Computed values

At the scalar-relativistic ωB97M-V level, an isolated pair of neutral Zn and Mo atoms (lowest electronic state found, head-on collision, by centre-of-mass energy) (remark: not checked against measurements) shows a r_min(E = 1 eV) of 2.162 Å, a r_min(E = 3 eV) of 1.945 Å, a r_min(E = 10 eV) of 1.641 Å, a r_min(E = 30 eV) of 1.353 Å, a r_min(E = 100 eV) of 1.066 Å and a r_min(E = 300 eV) of 0.825 Å. According to scalar-relativistic r2SCAN, the sodium–strontium neutral-atom pair in isolation (lowest electronic state found, head-on collision, by centre-of-mass energy) (remark: not checked against measurements) has a r_min(E = 1000 eV) of 0.4773 Å and a r_min(E = 3000 eV) of 0.3112 Å. According to scalar-relativistic LDA, the fluorine–sodium neutral-atom pair in isolation (lowest electronic state found, head-on collision, by centre-of-mass energy) (remark: not checked against measurements) has a r_min(E = 1 eV) of 1.312 Å, a r_min(E = 3 eV) of 1.265 Å, a r_min(E = 10 eV) of 1.150 Å, a r_min(E = 30 eV) of 0.963 Å, a r_min(E = 100 eV) of 0.668 Å and a r_min(E = 300 eV) of 0.4761 Å. According to scalar-relativistic CCSD(T), the argon–iron neutral-atom pair in isolation (lowest electronic state found, head-on collision, by centre-of-mass energy) (remark: not checked against measurements; less sure, as one determinant describes the pair poorly) has a r_min(E = 1 eV) of 2.266 Å and a r_min(E = 10 eV) of 1.504 Å. According to scalar-relativistic Hartree-Fock, the palladium–mercury neutral-atom pair in isolation (lowest electronic state found, head-on collision, by centre-of-mass energy) (remark: not checked against measurements) has a r_min(E = 1 eV) of 2.265 Å, a r_min(E = 3 eV) of 2.065 Å, a r_min(E = 10 eV) of 1.812 Å, a r_min(E = 30 eV) of 1.560 Å, a r_min(E = 100 eV) of 1.261 Å and a r_min(E = 300 eV) of 1.000 Å. According to scalar-relativistic CCSD(T), an isolated pair of neutral I and Re atoms (lowest electronic state found, head-on collision, by centre-of-mass energy) (remark: not checked against measurements) has a r_min(E = 300 eV) of 1.016 Å, a r_min(E = 1000 eV) of 0.757 Å and a r_min(E = 3000 eV) of 0.558 Å. At the scalar-relativistic LDA level, the carbon–cobalt neutral-atom pair in isolation (lowest electronic state found, head-on collision, by centre-of-mass energy) (remark: not checked against measurements) shows a r_min(E = 1000 eV) of 0.3374 Å and a r_min(E = 3000 eV) of 0.2095 Å. At the scalar-relativistic Hartree-Fock level, an isolated pair of neutral B and Hf atoms (lowest electronic state found, head-on collision, by centre-of-mass energy) (remark: not checked against measurements) shows a r_min(E = 1000 eV) of 0.4121 Å and a r_min(E = 3000 eV) of 0.2684 Å. At the scalar-relativistic ωB97M-V level, the boron–manganese neutral-atom pair in isolation (lowest electronic state found, head-on collision, by centre-of-mass energy) (remark: not checked against measurements) shows a r_min(E = 1 eV) of 1.402 Å, a r_min(E = 3 eV) of 1.272 Å, a r_min(E = 10 eV) of 1.089 Å, a r_min(E = 30 eV) of 0.899 Å, a r_min(E = 100 eV) of 0.685 Å and a r_min(E = 300 eV) of 0.4977 Å. According to scalar-relativistic CCSD(T), an isolated pair of neutral P and V atoms (lowest electronic state found, head-on collision, by centre-of-mass energy) (remark: not checked against measurements) has a r_min(E = 3000 eV) of 0.2955 Å. At the scalar-relativistic r2SCAN level, the calcium–silver neutral-atom pair in isolation (lowest electronic state found, head-on collision, by centre-of-mass energy) (remark: not checked against measurements) shows a r_min(E = 1 eV) of 1.989 Å, a r_min(E = 3 eV) of 1.838 Å, a r_min(E = 10 eV) of 1.593 Å, a r_min(E = 30 eV) of 1.337 Å, a r_min(E = 100 eV) of 1.052 Å and a r_min(E = 300 eV) of 0.815 Å. At the scalar-relativistic LDA level, the beryllium–lutetium neutral-atom pair in isolation (lowest electronic state found, head-on collision, by centre-of-mass energy) (remark: not checked against measurements) shows a r_min(E = 1 eV) of 1.855 Å, a r_min(E = 3 eV) of 1.650 Å, a r_min(E = 10 eV) of 1.308 Å, a r_min(E = 30 eV) of 1.046 Å, a r_min(E = 100 eV) of 0.788 Å and a r_min(E = 300 eV) of 0.570 Å.